Calculated properties

RPBE//rev-vdW-DF2 run on SiH3CH3 on CH3-covered, Si-terminated TaSi2(10-12) (CH3 coverage 7.9 nm⁻²), 1.53 nm² cell (remark: the same calculation in rev-vdW-DF2 missed its lab check on clean surfaces; the surface itself rearranges; the layer rearranges into a lower form than its reference; an adsorbed state may be short-lived) finished: adsorbate binding energy (negative = attractive) = 0.91 eV
optB88-vdW//rev-vdW-DF2 run on Mo(PF3)6 adsorbed on the (110) facet of tetragonal-phase MoSi2 terminated by molybdenum and silicon (remark: the same calculation in rev-vdW-DF2 missed its lab check) finished: adsorbate binding energy (negative = attractive) = -0.79 eV, E_form using solid Mo and HF, PH3 and H2 gases as references = -13.19 eV
optB88-vdW//rev-vdW-DF2 run on Co(iPr-dad)2 adsorbed on Si-terminated CoSi2(111) precovered with 6.1 Co per nm², 1.49 nm² cell, iPr-dad: 1,4-diisopropyl-1,4-diazabutadiene (remark: the same calculation in rev-vdW-DF2 missed its lab check on clean surfaces) finished: adsorbate binding energy (negative = attractive) = -3.43 eV
rev-vdW-DF2//r2SCAN+rVV10 run on CO adsorbed at bare 4H-SiC (11-20), coverage 0.93 per nm², intact (remark: the same calculation in r2SCAN+rVV10 missed its lab check) finished: electronic adsorption energy ΔE_ads, exothermic negative = -1.22 eV